DFT results

c-In2O3, Zn_In, charge 0, spin 1/2, on the In site with 6 O at a mean 2.19 Å, about C2 symmetry, nucleus: In with 6 O at 2.17 to 2.22 Å, 4.69 Å from the atom with the most spin, mean of 2 alike by DD-PBE0 on HSE06 geometries (remark: a lower, rearranged state exists) -> NQCC of ¹¹⁵In 155 MHz, Voronoi atomic spin population ρ 0.000 electrons